Computed values

r2SCAN predicts that Ra3Sc2AmO9 in P-3m1 has a cell volume per atom of 15.3 A^3/atom.
r2SCAN predicts that Zr6NbRh2 in No. 12 has a formation enthalpy of -0.31 eV per atom.